Task: estimate the r²SCAN+D3(BJ) result for hexagonal GaBNP in P-6m2.
Answer: calculated minimum direct energy gap 0.711 eV

Q: What does PBE0@PBE give for BiSbO4 in Cmmm?
A: The calculated minimum direct energy gap is 3.519 eV.